DFT results

We ran r2SCAN+rVV10 on the (110) surface of Mg4In2N [I41/amd] (7.7 Å film) and found that its work function is 3.71 eV. When a (11-20) film of Co-Cu-Sn compound CoCuSn4 (approx. thickness: 9 Å, orientation: {110} (parent cubic basis), substitution: Ag for outermost Sn) is calculated with r2SCAN (remark: doubtful), the work function is 4.25 eV. When a (100) film of Mg-Y-In compound MgY4In3 (approx. thickness: 10 Å, orientation: {110} (parent cubic basis), substitution: Hg for outermost In) is calculated with r2SCAN, the work function is 3.56 eV. When a (10-10)-oriented surface of zirconium nickel silicide Zr3Ni4Si2 [P-62m, no. 189] (film 5.4 angstroms in thickness) is calculated with PBEsol, the work function is 3.69 eV. We ran SOGGA on a (1 0 1)-oriented surface of W-Ir-Ni compound W5Ir4Ni [P4/mmm, no. 123] (film 10.8 angstroms in thickness) and found that its work function is 4.49 eV. We ran BEEF-vdW on a (10-10) film of Sc-Pt-Ga compound Sc3Pt2Ga3 (about 12 Å thick, orientation given in the ordered crystal's axes, with iridium in place of the outermost platinum) and found that its work function is 3.69 eV. We ran BEEF-vdW on a (10-10) film of Zr2CoGa3 (about 9 Å thick (on the ordered crystal's own axes)) and found that its work function is 3.89 eV. We ran LDA on the (11-20) surface of La3GeS2 [P-3m1] (8.5 Å film) and found that its work function is 3.09 eV. We ran r2SCAN+SOC on the (110) surface of BaCu4P2 [C2/m] (3.8 Å film) and found that its work function is 3.83 eV. When a (1 1 1)-oriented surface of tantalum dihydride [Fm-3m, no. 225] (film 20.8 angstroms in thickness) is calculated with r2SCAN, the work function is 4.01 eV. When the (110) surface of InAl5 [P4/mmm] (10.4 Å film) is calculated with LDA, the work function is 4.32 eV. We ran PBEsol on a (1 0 0)-oriented surface of strontium iron rhodium arsenide SrFeRhAs2 [I-4m2, no. 119] (film 4.0 angstroms in thickness) and found that its work function is 4.57 eV.